First-principles data

* FeNi2 (P-3m1, No. 164), Li_Ni center, sublattice concentration 1/18: r2SCAN meta-GGA density of states within about 0.4 eV of the Fermi energy 0.831 states/eV per atom, spin polarization around the Fermi energy -66.56 %, total magnetic moment per cell 37.39 μ_B, largest single-site spin moment (m_max) 2.941 μ_B
* Sr2TaNb4CO8 (C2), far pair: optB88-vdW density of states within about 0.4 eV of the Fermi energy 0.203 states/eV per atom